With RPBE//rev-vdW-DF2, we obtain for *HCHO → *HCO + *H on the Al/Ru-terminated RuAl(110) facet (remark: not checked against measurements) a reaction energy (each species adsorbed separately) of -0.54 eV. With RPBE//rev-vdW-DF2, we obtain for the H-transfer step from adsorbed CH₂CHCHCH₂ to the Ir(100) surface, CH₂CHCHCH₂* → CH₂CHCHCH* + H* (remark: not checked against measurements) a reaction energy (each species adsorbed separately) of -0.17 eV. Calculations on NiCl₂* → NiCl* + Cl* on Ni/Si-terminated NiSi(111) with 3.5 preadsorbed N(CH₃)₂ per nm² (in-plane cell area 1.16 nm²) with RPBE//rev-vdW-DF2 (remark: this method puts whole depositions too far uphill; the layer rearranges into a higher form than its reference, and a lower one may exist; it may split as it lands) yield a reaction energy (each species adsorbed separately) of -1.18 eV. With optB88-vdW//rev-vdW-DF2, we obtain for Al(C₂H₅)₃* + NiCl₂* -> Al(C₂H₅)₃Cl* + NiCl* on Al-terminated NiAl (100) (remark: this method puts whole depositions too far uphill) a reaction energy (each species adsorbed separately) of -0.15 eV. With rev-vdW-DF2 on r²SCAN+rVV10 geometries, we obtain for the reaction La-O + HBr → La-Br + H-O of one molecule with one La-O bond in La₂Si₂O₇ glass (at one 2.64 Å bond selected for low product energy, attacked La coordinated by 9 O, leaving O by 3 La, La–O–La angles of 95° and 138° to the breaking bond) (remark: the same calculation in r2SCAN+rVV10 missed its lab check on reaction energies; a learned potential made the glass; other bonds change too; the search is unsure in glasses with a metal; the molecule falls apart with no barrier; the attacked bond doesn't fully break) a reaction energy (from the free gas and the empty glass, negative if favourable) of -1.71 eV. Calculations on CH₃OH(a) → CH₃(a) + OH(a) on Mo(110) precovered with 2.9 × 10¹⁴ (CH₃)₃CN/cm² (in-plane cell area 1.75 nm²) with r²SCAN+rVV10//rev-vdW-DF2 (remark: not checked against measurements) yield a reaction energy (each species adsorbed separately) of -2.32 eV. With r²SCAN+rVV10//rev-vdW-DF2, we obtain for the surface reaction cyclo[C(CH₃)(NCH₃)N(CH₃)Si](a) → SiC(CH₃)(NCH₃)₂(a) on the Co(0001) facet (remark: not checked against measurements) a reaction energy (each species adsorbed separately) of 0.28 eV. With RPBE//rev-vdW-DF2, we obtain for the surface reaction CF₃C(O)CC(CF₃)O* → CF₂C(O)CC(CF₃)O* + F* over η2-CuAl(001) (Al/Cu termination, b < c < a setting) (remark: not checked against measurements) a reaction energy (each species adsorbed separately) of -1.73 eV.